Computed values

| compound | symmetry | functional | lattice parameter a [angstrom] | lattice parameter c [angstrom] |
|---|---|---|---|---|
| RbLiZnSe<sub>2</sub> | I-4m2 | HSE06 | 4.167 | 14.26 |